## 6-layer stack of BN in Ab Bc Ca Bc Ab Bc stacking, site order: bottom to top, uppercase = anion
rev-vdW-DF2 with spin-orbit coupling results
remark: not checked against measurements
fraction of the CBM probability density in layer 5 from the bottom: 8 %
fraction of the CBM probability density in layer 6 from the bottom: 1 %